Computed values

formula & space group & method & density [g/cm³] & energy above competing phases [meV/atom] & cohesive energy [eV/atom] & states at Fermi level [per eV per atom] \\
\hline
B2 La1 Mg1 Ni8 & #191 & r2SCAN & 7.50 & -13 & 4.94 & 0.27 \\